Simulation summary

Formula	Symmetry	System	Functional	Remark	Result
fluorinated monoclinic HfO2(-111) surface with 18.3 F atoms per nm²	-	one impact of a neutral 25 eV Ar atom, incident along the normal, aimed at a point 0.1 Å from the highest atom, which is F, on a line that passes 0.08 Å from F 1.8 Å above the top and 0.69 Å from Hf at the top, slab at 0 K	PBEsol molecular dynamics	not checked against measurements; one trajectory, not a mean	max. Ar depth relative to the highest host atom (positive below, negative above) -2.68 Å; greatest recoil energy of any of the slab's atoms 12.84 eV
third transition state in the aqueous cleavage of the Si-N bond of Si(CH3)(NH2)2-NHSiH3 (a cluster model of SiCN) by water (helped by H3PO4)	-	3 further explicit waters, etchant at 1 mol/L, associative path; at this point: H transfer	B3LYP-D4/C-PCM	-	Si–N distance to the leaving group 1.825 Å; imaginary frequency magnitude 820 cm⁻¹
restructured clean β-Ga2O3(010) after a surface uptake of 5.1 HF nm⁻²	-	reaction HF(g) → HF(surface, split or whole), 1.37 nm² cell	r²SCAN+rVV10	not checked against measurements; a rebuilt layer, which a real surface needn't reach	avg. reaction energy, zero to current coverage -2.11 eV; average ΔE of reaction over the coverage range from 2.9 per nm² to the present coverage -1.86 eV
gas-phase reaction GaCl2(OMe) → GaCl(OMe) + Cl	-	-	ωB97M(2)//PBE0-D3(BJ)	not checked against measurements	bond dissociation enthalpy, ΔH_298 412.2 kJ mol⁻¹
zinc-blende GaAs	F-43m	vacancy of As, in its lowest form at each charge	HSE06	-	relaxation volume ΔV_rel of the -1 charge state, Fermi energy at the valence band edge -25.7 Å^3; relaxation volume in charge state -1 with the Fermi level at the conduction band minimum -44.5 Å^3; lower bound over defect orientations of the formation energy change per unit tensile biaxial strain in the (001) plane, charge -1, Fermi level at VBM 44 meV/%; maximum dE_f/dε over defect orientations for biaxial tensile strain in the (001) plane, q = -1, E_F at the VBM 311 meV/%; strain sensitivity of the defect formation energy under [110] uniaxial tensile stress, signed minimum over orientations (q = -1, Fermi level at VBM) 22 meV/%; max ∂E_form/∂ε for [110] uniaxial stress, tension positive, maximum taken over orientations, charge state q = -1, ε_F = VBM 152 meV/%
pair of neutral Zn and Bi atoms in vacuum	-	lowest electronic state found, relative to the separate atoms	scalar-relativistic CCSD(T)	not checked against measurements; lacks spin-orbit coupling, which matters here	potential energy of interaction with the atoms 1.8 Å apart 6.291 eV; potential energy of interaction with the atoms 2 Å apart 2.574 eV; potential energy of interaction with the atoms 2.2 Å apart 1.048 eV; potential energy of interaction with the atoms 2.4 Å apart 0.475 eV; potential energy of interaction with the atoms 2.6 Å apart 0.104 eV; potential energy of interaction with the atoms 2.8 Å apart -0.023 eV
O_i defect in amorphous In-Ga oxide, cation ratio In:Ga = 3:1	-	at a site where it rests at charge 0 as a peroxide ion, with O bonded to In at 2.12 Å, In at 2.24 Å, and O bonded to In at 2.20 Å, In at 2.28 Å	r2SCAN	a learned potential made the glass; not checked against measurements, and a related check on crystals missed; one site in one model	(0/2-) thermodynamic transition level above the valence band edge 0.91 eV
elemental silicon (Si)	-	tantalum interstitial (Ta(i)), in its lowest form at each charge	r2SCAN	-	one third of the trace of the isotropic elastic dipole tensor, Tr(P)/3, in the +2 charge state with the Fermi energy at the valence-band edge (positive if the defect expands the lattice) 6.8 eV
amorphous In-Ga-Zn oxide (In:Ga:Zn = 2:2:1)	-	Zn atom (neighbours O at 1.89, 1.93, 1.95 and 2.08 Å; nearest metal Zn at 3.10 Å; 2.47 Å from the defect) at interstitial H (charge +1; as a hydroxyl; nearest metals Zn at 2.5 Å, Zn at 2.6 Å, Ga at 2.7 Å, In at 2.7 Å and In at 2.9 Å)	LAK ΔSCF on r²SCAN geometries	not checked against measurements; a learned potential made the glass; without the cell's charged background, about 0.2 eV higher per unit of positive charge	Zn 2p core-level binding energy shift relative to the Zn average in the defect-free film -0.33 eV
amorphous oxide of In and Zn in the atomic ratio 2:1	-	In atom (with a share of the trapped electrons; neighbours O at 2.14, 2.14, 2.16 and 2.16 Å; nearest metal In at 2.80 Å; 3.5 Å from the defect) at interstitial H (charge -1; as a hydroxyl; nearest metals In at 2.5 Å, In at 2.8 Å, In at 2.8 Å, In at 3.1 Å and In at 3.4 Å)	LAK ΔSCF on r²SCAN geometries	not checked against measurements; a learned potential made the glass; metals trap two of the electrons, and in HSE06 such forms are almost never as stable as charge +1; includes a lasting rearrangement of the glass; without the cell's charged background, about 0.2 eV higher per unit of positive charge	In 3d core-level binding energy shift relative to the In average in the defect-free film -0.58 eV
gaseous CaMe	-	name: methylcalcium	ωB97M-V without VV10//ωB97X-D3(BJ)	-	permanent dipole moment (PDM) 2.36 D
SiOCH model surface of methylated a-SiO2 (2.8 Si-CH3/nm², 1.4 OH/nm²)	-	reaction O-H* + RuCp2 → O-Ru(C5H5)* + CpH (RuCp2 = bis(cyclopentadienyl)ruthenium) at a full inhibitor layer of acetic acid (bound by AcOH + OH* → C2H3O2* + H2O; 0.7 per nm²), 1.45 nm² cell, gas at 10 Pa	transition-state theory on optB88-vdW//r²SCAN+rVV10	not checked against measurements; one patch of a glass that a learned potential made; the slab may have a lower form; with estimated vibrations	activation energy for reaction out of the adsorbed state from the Arrhenius equation at 250 °C 2.21 eV; common logarithm of the forward reaction rate coefficient (per second, from the adsorbed state) at 250 °C -9.3; log10(k_rev/s⁻¹) at 250 °C 6.9; k_B T² d ln k_des/dT for the gaseous product at 250 °C 1.33 eV; base-10 logarithm of the product desorption rate constant in s⁻¹ at 250 °C 5.7; log10 of the reaction probability per surface collision at 250 °C -20.8